Computed values

- Er7Ni2Te2 (Imm2): r²SCAN resistivity–mean free path product along the worst axis 99.4 ×10⁻¹⁶ Ω m², current spin polarization 7 %